DFT results

Ir2Ti2Ca(100) slab [I4/mmm, no. 139], thickness t = 6.3 Å | DFT (PBEsol) | density of states within about 0.2 eV of the Fermi level: 1.042 states/eV per atom